Calculated properties

Y2Ni2Sn in No. 71, r2SCAN-relaxed structure, a < b < c by r²SCAN => Sharvin conductance per unit area through the (001) plane 0.495 ×10¹⁵ S/m², Sharvin conductance per unit area through the (100) plane 0.517 ×10¹⁵ S/m², Sharvin conductance per unit area through the (010) plane 0.401 ×10¹⁵ S/m², Sharvin conductance per unit area through the (110) plane 0.484 ×10¹⁵ S/m², Sharvin conductance per unit area through the (101) plane 0.521 ×10¹⁵ S/m², Sharvin conductance per unit area through the (011) plane 0.434 ×10¹⁵ S/m²
protolytic elimination of H2 from GeH4 + CH3OH to form GeH3OCH3 in the gas phase by ωB97X-D3(BJ) => entropy of reaction at 298 K and 1 bar -17.3 J/(mol K), zero-point vibrational energy contribution to the heat of reaction -15.3 kJ mol⁻¹
amorphous Si44N62H26 (a model of SiN:H at 20 at.% H concentration), one triplet O2 molecule, energetically preferred site in one glass model, centered 2.13 Å from the nearest atom of the unperturbed network, closest approach O–H at 2.15 Å, guest at rest by r2SCAN+rVV10 (remark: the glass is a bond-switching model; the search can miss sites where the gas takes an electron or reacts) => net molecular charge (Bader) -0.09 e, spin moment on the molecule normalized to the free-molecule value 0.97, bond distance within the molecule 1.229 angstrom, maximum host-atom displacement 0.18 angstrom, strain energy stored in the glass 0.07 eV
nickel on Al sites in the NiAl(110) / Si-terminated 3C-SiC(111) coincidence interface, antisite coverage of 1 per 1.16 nm², lattice matching 10:14 (surface cells), θ = 10.9°, ε(SiC) = 1.4%, -0.6% by RPBE (remark: the same calculation in r2SCAN missed its lab check; an idealized interface, with no sites tried inside the SiC) => negative of the Rice–Wang embrittling potency for an antisite atom on the NiAl fracture surface 0.33 eV
an O vacancy near the interface of amorphous SiO2 on amorphous InGaZnO4, 1.3 Å into the amorphous SiO2 from interface 2, total charge +1, reaction: among the atoms of Si-H-Si, a step that breaks In-O, Zn-O, Zn-O, O-Si and Si-H and forms In-O, Zn-O, Si-Si and O-H by HSE (remark: one path at one site in one model; a more direct path may be much lower; an end point may not be fully relaxed; more than one step, with one saddle converged; not checked against measurements) => barrier for the forward reaction 3.29 eV
Hf(NEtMe)4 adsorbed on hydroxylated bixbyite Y2O3(111), with 3.1 bridging OH per nm², coverage 0.52 per nm², reacted: HfC12H33N4 (with H from the surface, on O and Y) by RPBE-D3//r2SCAN+rVV10 (remark: not checked against measurements; other products may be lower) => adsorption energy of the reacted state relative to the gas-phase molecule (negative if exothermic) -1.94 eV
Ti(OiPr)4 adsorbed on fluorinated monoclinic HfO2(-111), with 18.3 F per nm², 0.57 intact molecules per nm² by HSE06-D3//r2SCAN+rVV10 (remark: not checked against measurements; the surface is metastable, as it has a lower form; a bond of the surface opens) => electronic adsorption energy ΔE_ads, exothermic negative -2.65 eV
wurtzite AlN with Zn on 12.5% of the cation sites and compensating vacancies on 4.17% of the N sites, stress-free, one quasi-random Al42Zn6N46 cell, lowest unconstrained path found for polarization reversal in 48 formula units by HSE06 on r2SCAN+rVV10 geometries (remark: not checked against measurements) => polarization switching barrier 74.8 meV per formula unit
the aqueous cleavage of the Ge-O bond of GeF3-OSiH3 (a cluster model of SiGe's oxide) by F⁻, 3 further explicit waters, etchant at 1 mol/L, associative path by r2SCAN-D4/SMD//B3LYP-D4 (remark: this method missed its lab check) => Gibbs energy of activation at 25 °C taken as the largest increase from the reactants or any preceding minimum 43.0 kJ mol⁻¹, lg(k/s⁻¹) per bond from Eyring theory at 25 °C and c(etchant) = 1 mol/L 5.3
nickel diarsenide in No. 61, r2SCAN-relaxed structure, a < b < c by HSE => mean Fermi velocity vF 4.53 ×10⁵ m/s
Ni(CO)4_ad on the NiSi(111) facet terminated by both Ni and Si and already bearing H adatoms at an areal density of 2.6 nm⁻², simulation cell of 1.16 nm² in the surface plane by rev-vdW-DF2 (remark: an adsorbed state may be short-lived) => d_min(Ni–Si), adsorbate Ni to surface Si 2.48 angstrom, nearest-neighbour distance from adsorbate Ni to surface Ni 2.54 angstrom, d_min(C–Ni), adsorbate C to surface Ni 1.84 angstrom, longest Ni–C bond in the adsorbed species 2.09 angstrom, longest C–O bond in the adsorbed species 1.17 angstrom
zirconium substituted for hafnium at the head-to-tail 90° domain wall on the (011) plane of Hf0.5Zr0.5O2 (space group Pca2_1), a twin that exchanges b and c, by the operation (a,c,b), cations ordered in planes that alternate along a, charge 0, defect at (0, 0, 0) of the non-polar parent's cell, one defect per 75 Å² of wall, wall moving with oxygen staying in its cation tetrahedron by r2SCAN on r2SCAN+rVV10 geometries (remark: not checked against measurements) => ΔE‡ of the domain-wall step through the defect, easier direction 0.049 eV, energy barrier for the DW to step through the point defect, hard direction of motion 0.062 eV, overall barrier to wall passage through the defect, lower-barrier direction 0.064 eV, ΔE_barrier for the DW to pass the defect, overall, harder direction 0.066 eV, energy barrier for moving the defect-free domain wall over the same wall area 0.054 eV
first transition state for Ga–P bond cleavage in Ga(OH)2(H2O)-PH2 (GaP cluster model) by HF in water, 6 further explicit waters, etchant at 1 mol/L, a path on which the metal first binds the new group; at this point: Ga-F forms by ωB97M-V/SMD//B3LYP-D4 => Wiberg bond index of the Ga–P bond to the leaving group 0.97, charge of the central Ga in Knizia's intrinsic atomic orbital scheme 1.09 e, IAO atomic charge on the departing P atom -0.20 e, Ga-F Wiberg bond order (forming bond) 0.18
clean (111) surface of copper, tetrakis(dimethylamido)hafnium adsorbed on a full inhibitor layer of acetic acid (bound by AcOH → C2H3O2* + ½ H2; 6.7 per nm²), 10 Pa gas pressure, 1.48 nm² cell by transition-state theory on r2SCAN+rVV10 (remark: not checked against measurements; with estimated vibrations) => log10 of the equilibrium fractional coverage of the molecular (non-dissociated) precursor state at 250 °C, ignoring its reactions -10.5
gas-phase reaction SiH3(NMe2) + NH3 → SiH3(NH2) + HNMe2 by r2SCAN-D4//PBE0-D3(BJ) (remark: not checked against measurements; the barrier from the reactants' complex may be much higher) => enthalpy of activation at 298 K (one step, relative to separated reactants) 91.2 kJ mol⁻¹
HF attack on SiF3-OB(OH)3⁻, a cluster representing borosilicate glass, with Si–O bond breaking in aqueous medium, 1 M etchant, 3 more waters treated explicitly, associative channel by LC-ωPBE-D3(BJ)/SMD//B3LYP-D4 (remark: this method missed its lab check) => ΔG(separated reactants → adduct IM3) at 25 °C -20.0 kJ mol⁻¹, Gibbs free energy of the fourth intermediate (adduct) relative to the separated reactants at 25 °C -16.7 kJ mol⁻¹, G(TS5, Si–O cleavage) − G(separated reactants) at 25 °C 5.6 kJ mol⁻¹, Gibbs energy ΔG of the post-reactive complex relative to the reactants at infinite separation (25 °C) -14.2 kJ mol⁻¹
HCl attack on a GeH2(OH)-SGeH3 cluster representing GeS2 with Ge–S bond rupture in aqueous medium, 3 more waters included explicitly, 1 mol dm⁻³ etchant with its components already associated, proceeds directly with no adduct by ωB97M-V/SMD//B3LYP-D4 (remark: this method missed its lab check) => electronic energy of the reactant complex relative to the isolated reactants -42.3 kJ mol⁻¹, electronic energy of the transition state relative to the separated reactants (Ge-Cl forms, Ge-S breaks and H transfer) 25.1 kJ/mol, product complex (PC) electronic energy relative to infinitely separated reactants -22.6 kJ mol⁻¹
InGaZnO4 in P2/m, interstitial F, with its cations ordered, net spin 2 μB at charge +1 and 1 μB at charge 0, in a metastable form at charge 0 by HSE (remark: the same atoms are lower as another defect) => (+1/0) thermodynamic transition level above the valence band edge 0.47 eV, (+1/0) thermodynamic transition level below the conduction band edge 2.55 eV
gaseous TiCpF3, name: (cyclopentadienyl)trifluorotitanium by B2GP-PLYP-D3(BJ)//ωB97X-D3(BJ) (remark: not checked against measurements) => first vertical ionization energy 9.99 eV, adiabatic ionization potential 9.45 eV, EA_v 0.32 eV, electron affinity E(optimized neutral) − E(optimized anion) 1.13 eV, first VDE of the corresponding monoanion 1.69 eV
beta-gallium oxide, Si_Ga, lowest formation energy configuration for each q by HSE (remark: not checked against measurements) => lowest principal elastic dipole moment at charge +1 and EF = Ev (positive sign: defect expands the lattice) -6.8 eV, middle principal elastic dipole moment at charge +1, Fermi level at VBM (sign convention: positive expands the crystal) -5.6 eV, largest principal value of the elastic dipole tensor in charge state +1 with the Fermi level at the VBM (positive for lattice expansion) -3.6 eV
interstitial O in the Σ5 (210)[001] symmetric tilt GB of CaF2-structured NiSi2, areal solute density 1/1.30 nm⁻² by GGA-PBEsol (remark: not checked against measurements; the cut leaves faces that lie above the crystal's plain ones) => effect of solute on work of separation, per solute atom, Rice-Wang (positive = cohesion-enhancing, negative = embrittling), ground-state solute site on either fracture surface -1.22 eV
decomposition of chemisorbed or physisorbed CHOH to surface-bound COH and H on Si/Ti-terminated Ti5Si3(0001) by harmonic transition-state theory on RPBE//rev-vdW-DF2 (remark: the program warned about an electronic state; its magnetic state may differ from rev-vdW-DF2's; the saddle is mainly another motion than the bond's breaking) => log₁₀(k_−1/s⁻¹), reverse step, per site with θ = 1 for each reacting adsorbate, T = 300 °C -1.2
crystalline Si3Ge (P-4m2) with 7.5×10²⁰ cm⁻³ of Al impurities at 6.25% Ge-site occupancy, ordered alloy host at its undoped r2SCAN lattice constants, with a periodic neutral impurity array by r²SCAN (remark: not checked against measurements) => SOC correction to EV − EF in a rigid-band model of the pristine host at equal hole density 0.036 eV
a shorted capacitor of wurtzite Al0.67Sc0.33N (0001) on Ti-ended TiN(111) and under Al(111), 8 cation planes thick, ordered alloy with zigzag chains of the rarer cation, rock-salt TiN and fcc Al strained to fit the film, abrupt single-domain model by LDA on r2SCAN+rVV10 geometries (remark: not checked against measurements; the bottom electrode is strained by up to 5.6%; an electrode reconstructed) => difference in average electron barrier height of the two interfaces (polarization up minus down) -0.55 eV, energy difference between polarization states (up minus down) -0.81 J/m²